First-principles data

1. orthorhombic PbGe₃O₈ [Immm, no. 71]: RPBE (remark: doubtful: it includes the strain energy of another functional's geometry) mixing enthalpy with respect to P42/mnm PbO₂ and P42/mnm GeO₂ 85.22 meV atom⁻¹
2. tetragonal PbGeO₄ [I4₁md, no. 109]: PET-OMAD-S (machine-learned potential) (remark: doubtful: the cell and its end members may not have kept one structure) mixing enthalpy with respect to P42/mnm PbO₂ and P42/mnm GeO₂ 90.36 meV atom⁻¹